Computed values

With HSE, we obtain for NbNi4 (space group I4/m) (on the lattice of NbPt4) (remark: without LO-TO splitting) a highest-frequency Γ mode without LO–TO splitting of 131 cm^-1.
With PET-MAD-S 1.6 (machine-learned potential), we obtain for ZnHfO3 (space group R-3) (remark: without LO-TO splitting) a highest-frequency Γ mode without LO–TO splitting of 668 cm^-1.